Calculated properties

Tl2Cu2S3 (Pnma) by r2SCAN -> electron effective mass mn* (density of states) 0.84 m0, Nc at 300 K 1.9e+19 cm⁻³, spacing of the two lowest CBs 0.00 eV, effective mass of a hole (m*h) 1.5 m0, effective hole mass for density of states calculations 5.1 m0, VB effective density of states at 300 K 2.9e+20 cm⁻³
BaZrGe₂O₇ (C2) by r2SCAN shifted to the HSE06 gap -> absorption threshold for vertical transitions at α = 1 μm⁻¹ 5.88 eV, calculated excess of the optical onset over the energy gap 0.25 eV, absorption threshold for vertical transitions at α = 10 μm⁻¹ 6.43 eV, 589 nm absorption coefficient due to k-conserving transitions 0.00 per μm, η_max of an ideal 0.5 μm thick solar cell (direct transitions only) 0.0 %
TlFeS₂ (C2/m) by r2SCAN -> C46 5.9 GPa
LiTlGa₂Cl₈ (R-3) by r2SCAN shifted to the HSE06 gap with spin–orbit coupling -> index of refraction at 589 nm for light polarized perpendicular to the c-axis 1.85, real part of the refractive index for E ∥ c at 589 nm 1.83
IrPdSi₂ (Pmc2₁) by r2SCAN -> interband contribution to ε2 at 3 eV 17, interband contribution to ε2 at 5 eV 10
BaSrPt₂Sn₄ (Amm2) by r2SCAN -> interband contribution to ε2 at 3 eV 13, interband contribution to ε2 at 5 eV 6.5
Ba₂MnTe₃ (Cmcm) by r2SCAN+rVV10 -> hole effective mass along the b axis 2.9 m0, mh* along c 5.0 m0, a-axis hole mass mh,a 7.8 m0
Tl₂ReI₂Br₄ (C2/m) by r2SCAN+rVV10 -> formation energy from the elements -0.6 eV per atom